| compound | case | method | remark | result |
|---|---|---|---|---|
| Ir on Ti's site in amorphous Ti47N33O20 | mean over sites | PBEsol on r²SCAN geometries | not checked against measurements; a learned potential made the glass; some hops don't start from their lowest state; only 2 sites gave a value; sites were chosen for an easy hop of the host's atom | Eb(solute–V_Ti), neighbouring pair, positive for attraction -0.01 eV; ΔQ relative to Ti self-diffusion (ΔEm − Eb, vacancy mechanism, Eb > 0 for attraction) 0.01 eV |
| V on Ti's site in amorphous TiB2 | mean over sites | PBEsol on r²SCAN geometries | not checked against measurements; a learned potential made the glass; sites were chosen for an easy hop of the host's atom | Eb(solute–V_Ti), neighbouring pair, positive for attraction -0.06 eV; migration energy for exchange with a neighbouring Ti vacancy 2.10 eV; ΔQ relative to Ti self-diffusion (ΔEm − Eb, vacancy mechanism, Eb > 0 for attraction) 0.42 eV |
| Ti-site K in amorphous TiN | average over sites | RPBE on r²SCAN geometries | not checked against measurements; a learned potential made the glass; some hops differ from the host atom's; only 2 sites gave a value; sites were chosen for an easy hop of the host's atom | Eb(solute–V_Ti), neighbouring pair, positive for attraction -0.01 eV; ΔQ relative to Ti self-diffusion (ΔEm − Eb, vacancy mechanism, Eb > 0 for attraction) -0.03 eV |